First-principles data

Au6Cu [P4/mmm], neutral Au vacancy (10-fold site), 28-atom cell, Cu-rich; BEEF-vdW (remark: doubtful: it includes the strain energy of another functional's geometry); formation enthalpy: 0.12 eV
CuGaSe4Si [I-4, no. 82], neutral Cu vacancy (VCu), 35-atom host supercell, chemical potentials taken from the elemental phases; DFT-PBEsol; formation enthalpy: 0.87 eV
Al6MoZr [P4/mmm, no. 123], neutral O interstitial (O_i), 32-atom host supercell, chemical potentials taken from the elemental phases; DFT-PBEsol; formation enthalpy: -1.76 eV
In3N7Sc2Y2 [R3m, no. 160], neutral Sc antisite on the Y site (ScY) (site 1 of 2), 42-atom host supercell, chemical potentials taken from the elemental phases; MS-PBEl (remark: doubtful: it includes the strain energy of another functional's geometry); formation enthalpy: -0.43 eV
Hf3S7SeTa [P3m1, no. 156], neutral S vacancy (VS) (site 4 of 7), 36-atom host supercell, chemical potentials taken from the elemental phases; r2SCAN-L (remark: doubtful: it includes the strain energy of another functional's geometry); formation enthalpy: 2.71 eV
Cd3Se2Te [I-4m2], neutral O interstitial, 30-atom cell, from the pure elements; DFT-r2SCAN; formation enthalpy: 0.08 eV
VSn3S8 [R-3m], neutral Sn-on-S antisite (next to 2 Sn and 1 V), 24-atom cell, from the pure elements; DFT-PBEsol; formation enthalpy: 0.13 eV
BaSrTe2 [R-3m, no. 166], neutral Cu interstitial (Cu_i), 28-atom host supercell, chemical potentials taken from the elemental phases; PET-OMat-S (machine-learned potential); formation enthalpy: 1.35 eV